- adsorbate-free GaP(110), reaction Mg(C5H5)2(g) → MgC5H5* + C5H5* (dissociative adsorption; MgC5H5 goes to the Ga atom and C5H5 to the P atom) at two top atoms that surface each other across a trough (bare Ga and bare P), 1.25 nm² supercell: r2SCAN+rVV10 Mg-Ga distance in the product between the atoms that were meant to bond 3.17 Å, interatomic distance of the newly created C-P bond in the reaction product 1.94 angstrom